First-principles data

* Y-substituted wurtzite Al0.67Sc0.33N (8.33% cation-site substitution), (0001) film at +1% biaxial strain, one quasi-random Al28Sc16Y4N48 cell, uniform polarization reversal through the layered hexagonal structure: DFT-LDA spontaneous polarization (half the charge switched along c) 89.9 μC/cm²
* the gas-phase ion-pair formation e⁻ + Cu(acac)(PF3) → Cu(PF3)⁺ + acac⁻ + e⁻, acac: acetylacetonato: B2GP-PLYP-D3(BJ)//ωB97X-D3(BJ) (remark: not checked against measurements) thermochemical threshold energy at 0 K 8.39 eV
* gas-phase dissociative ionization e⁻ + AlMe(NH2) → AlMe + NH2⁺ + 2 e⁻: B2GP-PLYP-D3(BJ)//ωB97X-D3(BJ) (remark: not checked against measurements) thermochemical threshold energy at 0 K 14.08 eV
* CN adsorbed on Al/Rh-terminated RhAl(110): r2SCAN+rVV10//rev-vdW-DF2 (remark: the same calculation in rev-vdW-DF2 missed its lab check) formation energy (against CH4(g), NH3(g) and H2(g)) 2.41 eV
* otherwise clean Si(001)-2×1 in which one P atom sits in the nearest like top site that has no bond to the site, reaction BH2* → BH* + H* (decomposition of an adsorbed fragment; the group's H moves to a surface Si atom that is three or more bonds from its site, and its B atom bonds to a surface Si atom that is two bonds from its site) at the two atoms of one dimer (Si-BH2 and Si-H), 2.36 nm² cell: transition-state theory on r2SCAN+rVV10 (remark: this method missed its lab check on barriers; a bare dimer is flat rather than buckled in some state; its electronic state is in doubt; the surface rearranged as it relaxed) log10 of the rate constant of crossing the barrier in s⁻¹ (400 °C) 1.1, log10 of the rate constant of crossing the barrier in s⁻¹ (600 °C) 3.9, log10 of the rate constant of crossing the barrier in s⁻¹ (800 °C) 5.7, log10 of the rate constant of crossing the barrier in s⁻¹ (1000 °C) 6.9
* InGaZnO4 (space group R3m) doped with 1.4×10²¹ cm⁻³ Ti on 11.1% of the Ga sites, crystal with Ga and Zn in separate layers, periodic array of neutral dopants, at the undoped r2SCAN lattice, site symmetry m: r2SCAN meta-GGA (remark: not checked against measurements; the cell's shape limits the site symmetry) mean nearest-neighbor distance of Ti 1.905 Å, shortest nearest-neighbor distance of Ti 1.865 Å, longest nearest-neighbor distance of Ti 1.974 Å, displacement of Ti from the lattice site 0.00 Å, mean nearest-neighbor distance of the replaced atom in the undoped host 1.932 Å
* a-InGaZnO4 at a low density of 5.53 g/cm³, O atom (bonded to 1 In, 1 Ga and 1 Zn; 3.04 Å from the defect) at an O vacancy holding two H (charge +2; as one H on metal and a hydroxyl; the missing O was bonded to 2 In and 1 Zn; nearest metals In at 2.1 Å, In at 2.1 Å, Zn at 2.6 Å, Zn at 3.6 Å and Zn at 3.6 Å): r2SCAN meta-GGA (remark: such values missed their lab check; a learned potential made the glass) quadrupole coupling C_Q of ¹⁷O 5.70 MHz, field-gradient asymmetry η 0.48
* Si(100)-(2×1), with one OH and one H on each dimer, and every OH on the same side of the row, Br atom (in HBr; bonded to H; accepting an H bond from O) of reacted HBr (split into Br (with no bond to the surface) and H (on O)), coverage 0.85 per nm²: PBEsol ΔSCF on r2SCAN+rVV10 geometries (remark: not checked against measurements; other products may be lower) core-level Br 3d5/2 binding-energy shift (relative to Br bonded to H in gaseous HBr) -4.49 eV
* elementary step RuF2* + * → RuF* + F* on RuAl(100) with Al termination: r2SCAN+rVV10//rev-vdW-DF2 (remark: this method puts whole depositions too far uphill) reaction energy (each species adsorbed separately) -0.04 eV
* a Si dangling bond (backed by two Si and one O) with added F near the interface of SiO2 on Si(001) (model 3), 0.8 Å into the Si from interface 2: HISS (remark: one site in one model; the site was built around H, so may be tight; a lower structure may be missing; not checked against measurements) passivation reaction energy (negative if exothermic) exchanging atoms with F2 molecules (Fermi level at mid-gap of Si) -5.09 eV, passivation reaction energy (negative if exothermic) from HF, releasing 1/2 H2 (Fermi level at mid-gap of Si) -2.05 eV
* bare Ir(111), Ru atom (in C10H8Ru; bonded to 10 C, and to 2 Ir of the surface) of reacted RuCp2 (split into C10H8Ru (on Ir) and 2 × H (on Ir)), coverage 0.98 per nm²: RPBE ΔSCF on r2SCAN+rVV10 geometries (remark: not checked against measurements; other products may be lower; less sure for a transition metal in a compound) core-level Ru 3d5/2 binding-energy shift (relative to Ru bonded to 10 C in gaseous RuCp2, after adding the adsorbate-free surface's work function) 0.37 eV
* clean gold (111) surface, ordered monolayer of the thiol C11H24S (R-SH → RS* + ½ H2, R = undecyl): optB88-vdW on rev-vdW-DF2 geometries (remark: this kind of calculation missed its lab check; without the metal adatoms that real thiolates bind; without the herringbone reconstruction) packing density with the lowest energy per molecule (out of 3.92, 4.58 and 5.49) 4.58 molecules/nm²
* an adlayer of (CH3)3CN on W(110), 1.14 nm² cell: rev-vdW-DF2 (remark: not checked against measurements) mean formation energy per adsorbate (0.9 per nm², against CH4(g), NH3(g) and H2(g)) 0.54 eV, mean formation energy per adsorbate (1.8 per nm², against CH4(g), NH3(g) and H2(g)) 0.55 eV, mean formation energy per adsorbate (2.6 per nm², against CH4(g), NH3(g) and H2(g)) 0.61 eV, mean formation energy per adsorbate (3.5 per nm², against CH4(g), NH3(g) and H2(g)) 0.70 eV
* gas-phase dissociation TiF4(thf) → TiF3(thf) + F, thf: tetrahydrofuran: PBE0-D3(BJ)//ωB97X-D3(BJ) (remark: not checked against measurements) bond dissociation energy at 0 K 5.27 eV
* the reaction CH4* → CH3* + H* on Ru(10-15): r2SCAN+rVV10//rev-vdW-DF2 (remark: the same calculation in rev-vdW-DF2 missed its lab check) activation barrier from the adsorbed reactant 0.53 eV, energy of the transition state relative to the gas-phase reactant 0.09 eV
* WCl5 adsorbed on α-cristobalite SiO2(101) with 2.4 OSiMe3 and 2.4 OH per nm², coverage 0.61 per nm², intact: rev-vdW-DF2//r2SCAN+rVV10 (remark: not checked against measurements; distant slab atoms move, so it may depend on the cell's size; one of several forms of this termination) adsorption energy (negative if bound) -0.64 eV